| Formula | System | Theory | Remark | Magnetic moment within the departing fragment's atomic spheres at 236.04 fs [μB] | Magnetic moment within the departing fragment's atomic spheres at 281.03 fs [μB] |
|---|---|---|---|---|---|
| a-HfO<sub>2</sub> with OH at 6.7 per nm², then bromine-substituted (Br for OH, 6.7 per nm²) | recoil ejection of HfBr3 from the surface, kick along the outward normal to the group HfBr3 as a whole with ligands that it shared with its neighbours, which has 2 Hf-O and 1 Br-Hf bonds to the surface and whose Hf lies 2.07 Å below the highest atom, 1.19 nm² cell at 0 K, one trajectory after a recoil of 10.58 eV, the departing fragment being the kicked atoms with any ligands that hung on them, less any that have broken away | r2SCAN molecular dynamics | a learned potential made the glass | 0.00 | 0.00 |